Computed values

## titanium substituted for silicon at the (101) twin boundary in MnP-structured NiSi, Γ = 1/1.01 atoms/nm²
PBEsol results
remark: not checked against measurements; the fracture surfaces are metastable
free-surface minus interface segregation energy per solute atom (Rice-Wang, negative = embrittling), with the most stable site on either fracture surface: 0.23 eV

## Ag at the coincidence interface of Mo(110) with Si-terminated 3C-SiC(111), one solute atom per 0.84 nm², matched at 6:5 surface cells, rotated by 19.5°, SiC strained by 2.3% and 0.2%
RPBE results
remark: the same calculation in r2SCAN missed its lab check; an idealized interface, with no sites tried inside the SiC
solute-induced change in the work of separation per solute atom in the Rice-Wang model, solute on the Mo side after fracture (negative = embrittling): -1.18 eV

## Al substituting for Si at the coincidence interface of tetragonal WSi2(110) with Si-terminated 3C-SiC(111), one solute atom per 0.71 nm², matched at 4:9 surface cells, rotated by 0.2°, SiC strained by -1.7% and -2.5%
PBEsol results
remark: the same calculation in r2SCAN missed its lab check; an idealized interface, with no sites tried inside the SiC
Rice-Wang strengthening energy per solute atom (positive = strengthening, negative = embrittling), solute remaining on the WSi2 surface: -0.21 eV

## Ge at the (11-22)[1-100] symmetric tilt grain boundary of hcp Ru, Γ = 1/0.95 atoms/nm²
PBEsol results
remark: only its sign in r2SCAN was checked against measurements
free-surface minus interface segregation energy per solute atom (Rice-Wang, negative = embrittling), with the most stable site on either fracture surface: -1.87 eV

## Cl on a Si site at the Si-terminated NiSi2(111)/O-terminated α-quartz SiO2(0001) coincidence interface, area per solute 0.88 nm², supercell with 7:4 surface cells, rotation angle 19.1°, in-plane strains in SiO2 of 2.4% and 2.4%
PBEsol results
remark: the same calculation in r2SCAN missed its lab check; an idealized interface, with no sites tried inside the SiO2; the partner has distorted; the conductor would break within itself first; the bare oxygen-rich face may have a lower form
Rice-Wang strengthening energy per solute atom (positive = strengthening, negative = embrittling), solute remaining on the NiSi2 surface: -1.72 eV

## interstitial F at the coincidence interface of Pnma NiSi(010) with Ta-terminated WC-type TaN(0001), one solute atom per 1.42 nm², matched at 5:19 surface cells, rotated by 7.4°, TaN strained by 3.5% and -3%
PBEsol results
remark: the same calculation in r2SCAN missed its lab check; an idealized interface, with no sites tried inside the TaN; the conductor would break within itself first
Rice-Wang strengthening energy per solute atom (positive = strengthening, negative = embrittling), solute remaining on the NiSi surface: -2.52 eV

## P-doped Σ5 (310)[001] symmetric tilt grain boundary of bcc W, Γ = 1/0.79 atoms/nm²
PBEsol results
remark: only its sign in r2SCAN was checked against measurements
free-surface minus interface segregation energy per solute atom (Rice-Wang, negative = embrittling), with the most stable site on either fracture surface: -1.61 eV

## interfacial Ti at coincident Cu(111)/Mo(110), A = 1.11 nm² per solute, coincidence lattice of 10:8 surface meshes, azimuthal rotation 5.3°, Mo strained by 0.3% and -1.7%
PBEsol results
remark: the same calculation in r2SCAN missed its lab check; an idealized interface, with no sites tried inside the Mo; the conductor would break within itself first
solute-induced change in the work of separation per solute atom in the Rice-Wang model, solute on the Cu side after fracture (negative = embrittling): 0.40 eV

## Ta_Al at the NiAl(110)/α-quartz SiO2(0001) coincidence interface with O-terminated SiO2, area per solute 1.74 nm², supercell with 15:8 surface cells, rotation angle 30°, in-plane strains in SiO2 of 2.9% and 0.8%
r²SCAN results
remark: this method missed its lab check; an idealized interface, with no sites tried inside the SiO2; the partner has distorted; the fracture surfaces are metastable; the conductor would break within itself first; the bare oxygen-rich face may have a lower form
Rice-Wang strengthening energy per solute atom (positive = strengthening, negative = embrittling), solute remaining on the NiAl surface: 0.77 eV
change in work of separation per unit area, solute on the NiAl fracture surface: 0.07 J/m^2

## Zr replacing Cu at the (101)[010] STGB in θ-CuAl2, Γ = 1/0.92 atoms/nm²
PBEsol results
remark: not checked against measurements; a lower structure of the clean boundary exists; a lower, rearranged form isn't counted; may depend strongly on the coverage
free-surface minus interface segregation energy per solute atom (Rice-Wang, negative = embrittling), with the most stable site on either fracture surface: -0.49 eV

## Ir solute atom at the [1-10]-axis Σ3 symmetric tilt CSL boundary on the (112) plane of bcc Mo, Γ = 1/0.73 atoms/nm²
r²SCAN results
remark: only its sign was checked against measurements
free-surface minus interface segregation energy per solute atom (Rice-Wang, negative = embrittling), with the most stable site on either fracture surface: -0.34 eV
change in the Griffith work of interfacial separation due to the solute (most stable site on either fracture surface): -0.07 J/m^2

## F at the Ir(111)/β-Si3N4(0001) coincidence interface, area per solute 1.60 nm², supercell with 25:3 surface cells, rotation angle 30°, in-plane strains in Si3N4 of 3.2% and 3.2%
r²SCAN results
remark: this method missed its lab check; an idealized interface, with no sites tried inside the Si3N4; the fracture surfaces are metastable; may not be fully relaxed; includes a transfer of charge that parted faces wouldn't have
Rice-Wang strengthening energy per solute atom (positive = strengthening, negative = embrittling), solute remaining on the Si3N4 surface: -1.86 eV
change in work of separation per unit area, solute on the Si3N4 fracture surface: -0.19 J/m^2

## Y segregated at the Σ5 (310)[001] symmetric tilt grain boundary in fcc Cu, Γ = 1/0.81 atoms/nm²
PBEsol results
remark: only its sign in r2SCAN was checked against measurements
free-surface minus interface segregation energy per solute atom (Rice-Wang, negative = embrittling), with the most stable site on either fracture surface: 0.29 eV

## Cl dopant at the coincidence-matched Ru(0001)–Ti(0001) heterointerface, A = 1.01 nm² per solute, coincidence lattice of 16:13 surface meshes, azimuthal rotation 13.9°, Ti strained by 2.2% and 2.2%
r²SCAN results
remark: this method missed its lab check; an idealized interface, with no sites tried inside the Ti; a lower structure may exist; a lower, rearranged form isn't counted; the conductor would break within itself first
solute-induced change in the work of separation per solute atom in the Rice-Wang model, solute on the Ti side after fracture (negative = embrittling): -5.77 eV
W_sep(segregated) − W_sep(clean), solute on the Ti free surface: -0.91 J/m^2